DFT results

## Zr$_4$CN$_2$ (I$\bar{4}$m2)
r²SCAN+D3(BJ)-ATM+SOC results
density of states within about 0.2 eV of the Fermi level: 0.599 states/eV per atom

## CdSc$_4$C$_2$S (P$\bar{6}$m2), using the MgSc$_4$C$_2$S cell parameters
GGA-PBEsol results
density of states within about 0.2 eV of the Fermi level: 0.569 states/eV per atom

## InGa3AsSb3 (R3m)
HSE06 hybrid DFT results
density of states within about 0.2 eV of the Fermi level: 0.034 states/eV per atom
shear modulus (Hill average): 30.79 GPa
Young's modulus (Hill average): 77.34 GPa
elastic constant C11: 95.47 GPa
elastic constant C12: 33.25 GPa
elastic constant C13: 26.63 GPa

## TiZrTaS$_6$ (P3m1)
rVV10 results
density of states within about 0.2 eV of the Fermi level: 0.369 states/eV per atom
shear modulus (Hill average): 27.45 GPa
Young's modulus (Hill average): 67.90 GPa
elastic constant C11: 138.4 GPa
elastic constant C12: 31.67 GPa
elastic constant C13: 12.42 GPa

## ScPdNi$_4$ (F$\bar{4}$3m), +3% axial strain in the [110] direction
HSE06 hybrid DFT results
density of states within about 0.2 eV of the Fermi level: 0.757 states/eV per atom
energy relative to the unstrained cell: 6.462 meV/atom
uniaxial stress, positive in tension: 5.510 GPa

## LaSc$_2$NC$_2$ (P$\bar{3}$m1)
mBEEF results
density of states within about 0.2 eV of the Fermi level: 0.988 states/eV per atom

## Hf$_2$MoSiC$_4$ (P3m1), +2.25% axial strain in the [1$\bar{1}$00] direction
HSE06 hybrid DFT results
density of states within about 0.2 eV of the Fermi level: 0.193 states/eV per atom
energy relative to the unstrained cell: 3.657 meV/atom
uniaxial stress, positive in tension: 4.134 GPa

## MoSbBi (I4/mmm), under 4 GPa pressure
r²SCAN-L results
remark: doubtful
density of states within about 0.2 eV of the Fermi level: 0.568 states/eV per atom

## Cu$_3$Sn (P6$_3$/mmc), biaxially strained by -2% in the (0001) plane
WC results
remark: doubtful
density of states within about 0.2 eV of the Fermi level: 0.295 states/eV per atom

## V$_2$Au (C2/m), uniaxial ε_[001] = -2.4%, ε$_⊥$ = 0
r²SCAN+SOC results
density of states within about 0.2 eV of the Fermi level: 0.937 states/eV per atom
energy relative to the unstrained cell: 6.555 meV/atom
uniaxial stress, positive in tension: -6.187 GPa

## NbCd$_2$ (P6/mmm)
WC results
density of states within about 0.2 eV of the Fermi level: 1.317 states/eV per atom
mean Fermi velocity: 2.514 10⁵ m/s

## Ti$_2$NiH$_2$ (I4/mmm)
r2SCAN meta-GGA results
density of states within about 0.2 eV of the Fermi level: 0.882 states/eV per atom

## ZrTe2 (R-3m)
r²SCAN+rVV10 results
density of states within about 0.2 eV of the Fermi level: 0.215 states/eV per atom
mean Fermi velocity: 4.265 10⁵ m/s

## Pd$_3$Zn (Pm$\bar{3}$m), biaxially strained by +1.5% in the (001) plane
GGA-PBEsol results
density of states within about 0.2 eV of the Fermi level: 1.023 states/eV per atom
mean Fermi velocity: 3.570 10⁵ m/s
energy relative to the unstrained cell: 2.102 meV/atom
mean in-plane stress, positive in tension: 1.295 GPa

## Sc$_3$Se$_2$S (Immm)
HSE12s results
density of states within about 0.2 eV of the Fermi level: 0.401 states/eV per atom

## GeSi$_6$C (P3m1), biaxially strained by +1% in the (0001) plane
r2SCAN meta-GGA results
density of states within about 0.2 eV of the Fermi level: 0.058 states/eV per atom
energy relative to the unstrained cell: 2.526 meV/atom
mean in-plane stress, positive in tension: 2.235 GPa

## Ni$_3$ZnAl$_2$ (P4/mmm)
GGA-PBEsol results
density of states within about 0.2 eV of the Fermi level: 0.473 states/eV per atom
shear modulus (Hill average): 64.20 GPa
Young's modulus (Hill average): 171.3 GPa
elastic constant C11: 202.7 GPa
elastic constant C12: 159.6 GPa
elastic constant C13: 155.7 GPa

## Pd$_3$Ga (Pm$\bar{3}$m)
GGA-PBEsol results
density of states within about 0.2 eV of the Fermi level: 0.898 states/eV per atom
mean Fermi velocity: 3.264 10⁵ m/s

## HfRuNiSi$_2$ (I$\bar{4}$m2)
GGA-PBEsol results
density of states within about 0.2 eV of the Fermi level: 0.454 states/eV per atom

## Sc$_3$GaO (Pmmm)
GGA-PBEsol results
density of states within about 0.2 eV of the Fermi level: 0.541 states/eV per atom
shear modulus (Hill average): 42.25 GPa
Young's modulus (Hill average): 111.0 GPa
Drude plasma energy (mean over directions): 3.358 eV
resistivity times mean free path, ρλ (mean over directions): 16.59 10⁻¹⁶ Ω m²
energy relative to the Pm-3m structure: 100.4 meV/atom

## Ge9C (R3m), -1.6% uniaxial strain along [0001]
DFT-LDA results
density of states within about 0.2 eV of the Fermi level: 0.075 states/eV per atom

## B2 VRu, biaxially strained by +1% in the (110) plane
r2SCAN meta-GGA results
density of states within about 0.2 eV of the Fermi level: 1.562 states/eV per atom
mean Fermi velocity: 3.095 10⁵ m/s
energy relative to the unstrained cell: 3.227 meV/atom
mean in-plane stress, positive in tension: 3.755 GPa

## Au$_4$Ag$_2$ZnCd (I4/mmm), uniaxial ε_[110] = +3%, ε$_⊥$ = 0
LDA (VWN) results
density of states within about 0.2 eV of the Fermi level: 0.300 states/eV per atom

## CaTiNi$_2$ (P4/mmm)
HSE06 hybrid DFT results
density of states within about 0.2 eV of the Fermi level: 0.508 states/eV per atom
mean Fermi velocity: 3.849 10⁵ m/s